Simulation summary

Si3GeO8 (space group P1) by r²SCAN -> average distance from Si to its 4 nearest neighbors 1.614 Å
In<sub>2</sub>GaN<sub>3</sub> (space group Pm) by SOGGA11 -> G<sub>H</sub> 56.03 GPa, aggregate Young's modulus Y (VRH) 149.1 GPa, ν (Hill average) 0.331, empirically estimated Vickers hardness 8.461 GPa, polycrystalline longitudinal elastic wave velocity v<sub>l</sub> 5.764 km/s, isotropic aggregate V<sub>S</sub> 2.899 km/s
zinc-blende CdS, (111) in-plane biaxial strain of +3% by WC -> strain energy 13.45 meV per atom, mean biaxial stress (tension positive) 2.873 GPa
K<sub>2</sub>GeBr<sub>4</sub> (space group C2/m), lattice parameters set to K<sub>2</sub>SnBr<sub>4</sub> values by rev-vdW-DF2 (remark: doubtful: it relaxed to a cell whose proportions differ from the given one's by over 8%) -> lowest optical-branch frequency at the BZ center (negative for an imaginary mode) -63.59 1/cm
Ga<sub>4</sub>NPAs<sub>2</sub> (space group Pm) by r²SCAN (remark: without LO-TO splitting) -> highest-frequency Γ mode without LO–TO splitting 556 1/cm
V<sub>4</sub>Cr (space group I4/m) by PBEsol+SOC -> near-Fermi-level density of states (DOS, window half-width ≈ 0.2 eV) 1.425 states/eV per atom
Bi2Te3-type In<sub>2</sub>Te<sub>3</sub> by optB88-vdW (remark: doubtful: the result may owe much to the strain of another method's geometry) -> near-Fermi-level density of states (DOS, window half-width ≈ 0.2 eV) 0.319 states/eV per atom
Mg<sub>2</sub>RhAl<sub>3</sub> (space group R-3m) by LAK -> volume 16.8 Å3/atom
Li<sub>2</sub>PbGeSe<sub>2</sub>S<sub>2</sub> (space group Fmm2) by r²SCAN+SOC -> heat of formation -0.87 eV per atom
3R-MoSSe (space group R3m), at 4 gigapascals by rev-vdW-DF2 -> volume 17.8 Å3/atom
Zr<sub>3</sub>Se<sub>3</sub>S<sub>2</sub>Te (space group P1) by r²SCAN+rVV10 -> calculated minimum vertical band gap 1.139 eV
cubic antiperovskite Sr3SiO (space group Pm-3m) by LDA -> lowest optical-branch frequency at the BZ center (negative for an imaginary mode) 67.35 1/cm